DFT results

kappa-Fe3AlC [Pm-3m, No. 221] by DFT (r2SCAN) -> net magnetic moment 1.2 μB per atom
Ga3AlB2N6 [Cm, No. 8] by DFT (r2SCAN) -> calculated smallest direct gap 3.324 eV